| Compound | Symmetry | System | Theory | Result |
|---|---|---|---|---|
| antifluorite Be2Si | - | - | r2SCAN+D3(BJ) | heat of formation 0.25 eV/atom |
| B2 PdAl | Pm-3m | -1.2% biaxial strain in the (001) plane | PET-MAD-S 1.6 (machine-learned potential) | lowest zone-centre optic mode frequency (negative when imaginary) 240.1 1/cm |